Calculated properties

Si2CGe [C2/m, monoclinic] by LAK (remark: doubtful: it includes the strain energy of another functional's geometry) → E_form 1.19 eV atom⁻¹
AuCu2Al [F-43m] by DFT-HSE06 (remark: doubtful: it includes the strain energy of another functional's geometry) → E_form -0.25 eV atom⁻¹
RbBrF [I4/mmm, tetragonal] by DFT-PBEsol → E_form -1.89 eV atom⁻¹
Ru4Pd5 [I4/mmm, tetragonal] by GAM → E_form 0.19 eV atom⁻¹
K2CdSnBr6 [R3] by PET-OMAD-S (machine-learned potential) → E_form -1.29 eV atom⁻¹
BaMgAg2As2O8 [P-3, trigonal] by TM (remark: doubtful: it includes the strain energy of another functional's geometry) → E_form -1.66 eV atom⁻¹
NiAgCu6 [Pmm2, orthorhombic] by DFT-HSE06 → E_form 0.10 eV atom⁻¹
RbSnTe2 [I4/mcm, tetragonal] by DFT-r2SCAN → E_form -0.67 eV atom⁻¹
Y2ScZn6Al6 [Fmmm, orthorhombic] by DFT-r2SCAN → E_form -0.42 eV atom⁻¹
YSc6InN8 [C2/m, monoclinic] by r²SCAN+rVV10 (remark: doubtful: it includes the strain energy of another functional's geometry) → E_form -1.94 eV atom⁻¹
RuPt4NiSi4 [Amm2, orthorhombic] by DFT-HSE06 → E_form -0.69 eV atom⁻¹
Cu2AgSb [P4/mmm, tetragonal] by DFT-PBEsol → E_form 0.11 eV atom⁻¹
NbZr2SiC4 [P3m1, trigonal] by DFT-PBEsol → E_form -0.02 eV atom⁻¹
CrRh2 [Pnma, orthorhombic] by vdW-DF (remark: doubtful: it includes the strain energy of another functional's geometry) → E_form -0.03 eV atom⁻¹
Zr3GeO [Cmcm, orthorhombic] by DFT-r2SCAN → E_form -1.64 eV atom⁻¹
TiIrCo4 [F-43m, cubic] by PET-OMat-S (machine-learned potential) → E_form -0.24 eV atom⁻¹
Rb2K2Ag2AsP [P1, triclinic], P1 configuration, 67% heteroatomic pairs by DFT-PBEsol → E_form -0.34 eV atom⁻¹
MgPd5Cd2 [I4/mmm, tetragonal] by DFT-HSE06 → E_form -0.61 eV atom⁻¹
Hg2Mg3Se4Te [Imm2] by DFT-PBEsol → E_form -0.75 eV atom⁻¹
SrRh2S6 [P-31m, trigonal] by WC → E_form -0.67 eV atom⁻¹
Rb2K2HgP2 [R-3m, rhombohedral] by DFT-PBEsol → E_form -0.35 eV atom⁻¹
In6N2P3As [P3m1] by DFT-HSE06 (remark: doubtful: it includes the strain energy of another functional's geometry) → E_form -0.02 eV atom⁻¹
Au5Zn [P-62m, hexagonal] by DFT-HSE06 (remark: doubtful: it includes the strain energy of another functional's geometry) → E_form -0.08 eV atom⁻¹
La3RhPd2Ga3 [P-62m, hexagonal] by PET-OMAD-S (machine-learned potential) → E_form -0.86 eV atom⁻¹
IrGa2O6 [Pnnm, orthorhombic] by DFT (LDA) (remark: doubtful: it includes the strain energy of another functional's geometry) → E_form -1.68 eV atom⁻¹
MnFe2Co4Pt2 [P3m1] by DFT-HSE06 (remark: doubtful: it includes the strain energy of another functional's geometry) → E_form -0.11 eV atom⁻¹
La2Cu2Se5 [P42/m] by BEEF-vdW → E_form -1.11 eV atom⁻¹
TlSnSbBr6 [P312, trigonal] by DFT (LDA) (remark: doubtful: it includes the strain energy of another functional's geometry) → E_form -0.91 eV atom⁻¹
Pd2SbTe3 [P-3m1, trigonal] by rev-vdW-DF2 → E_form -0.30 eV atom⁻¹
Mg2AgAlS4 [Aem2, orthorhombic] by DFT-r2SCAN → E_form -1.27 eV atom⁻¹
PdHgCu3 [C2/c, monoclinic] by AM05 (remark: doubtful: it includes the strain energy of another functional's geometry) → E_form -0.03 eV atom⁻¹
PtCo3Ag3Cu [P-4m2, tetragonal] by DFT (LDA) (remark: doubtful: it includes the strain energy of another functional's geometry) → E_form 0.30 eV atom⁻¹